{"compound": "hydroxylated α-cristobalite SiO2(101) (single silanols, 4.9 OH/nm²)", "system": "band of the Si-O stretch of O bonded to La and Si (one mode per cell) at the reacting site after the step La-O-H* + HfCl4 → La-O-HfCl3* + HCl (earlier: LaCp3 binds at O-H and loses Cp as CpH, then H2O replaces the grafted group's Cp with OH, releasing CpH (twice)), in-plane cell area of 1.6 nm²", "method": "rev-vdW-DF2", "remark": "the product may have lower forms", "average length of the stretching bonds [Å]": 1.600}